Computed values

- PbThLa$_{2}$ in No. 123: DFT (PBEsol) crystal density 9.83 g cm⁻³, D(E$_{F}$) 1.07 per eV per atom
- SnCs$_{2}$O$_{2}$ in No. 19: r²SCAN+rVV10 crystal density 5.17 g cm⁻³, energy above the convex hull of competing phases -11 meV per atom, E$_{coh}$ per atom 3.72 eV per atom
- LiAt in No. 225: r²SCAN+rVV10 crystal density 6.14 g cm⁻³, energy above the convex hull of competing phases -801 meV per atom
- GaLi$_{3}$F$_{6}$ in No. 146: DFT (PBEsol) crystal density 3.48 g cm⁻³
- Pb$_{3}$Zr$_{5}$Ge in No. 193: DFT (r2SCAN) crystal density 9.56 g cm⁻³, energy above the convex hull of competing phases -55 meV per atom, E$_{coh}$ per atom 5.11 eV per atom, D(E$_{F}$) 0.56 per eV per atom
- AlKRb$_{2}$Cl$_{6}$ in No. 225: r²SCAN+rVV10 crystal density 2.64 g cm⁻³, energy above the convex hull of competing phases 24 meV per atom, E$_{coh}$ per atom 3.57 eV per atom
- NbOCl$_{3}$·H$_{2}$O in No. 11: DFT (r2SCAN) crystal density 2.54 g cm⁻³, E$_{coh}$ per atom 4.21 eV per atom
- Sn$_{2}$Li$_{5}$ in No. 166: DFT (r2SCAN) crystal density 3.58 g cm⁻³, energy above the convex hull of competing phases 0 meV per atom, E$_{coh}$ per atom 2.49 eV per atom, D(E$_{F}$) 0.15 per eV per atom [experimental value: density 3.56 g/cm³]
- Be$_{2}$SiP$_{3}$ in No. 44: DFT (r2SCAN) crystal density 2.38 g cm⁻³, energy above the convex hull of competing phases 128 meV per atom, E$_{coh}$ per atom 4.03 eV per atom, D(E$_{F}$) 0.27 per eV per atom
- NbMgC$_{2}$O$_{5}$ in No. 12: r²SCAN+rVV10 crystal density 3.09 g cm⁻³, energy above the convex hull of competing phases 261 meV per atom, E$_{coh}$ per atom 6.26 eV per atom
- GaCsH$_{3}$ in No. 12: DFT (r2SCAN) crystal density 2.98 g cm⁻³, energy above the convex hull of competing phases 8 meV per atom, E$_{coh}$ per atom 2.39 eV per atom
- Al$_{6}$Fe$_{2}$NaSi$_{3}$ in No. 191: DFT (PBE) crystal density 3.23 g cm⁻³, energy above the convex hull of competing phases -4 meV per atom, E$_{coh}$ per atom 4.03 eV per atom, D(E$_{F}$) 0.21 per eV per atom
- Nd2UO6 in P-3m1: DFT (r2SCAN) crystal density 8.27 g cm⁻³, energy above the convex hull of competing phases -53 meV per atom
- Mn$_{2}$NiF$_{6}$ in No. 146: PBE+U crystal density 3.63 g cm⁻³
- PbMgC$_{2}$O$_{6}$ in No. 148: rev-vdW-DF2 crystal density 4.96 g cm⁻³, energy above the convex hull of competing phases -1 meV per atom
- FeSeS in No. 31: DFT (r2SCAN) crystal density 6.18 g cm⁻³, E$_{coh}$ per atom 3.77 eV per atom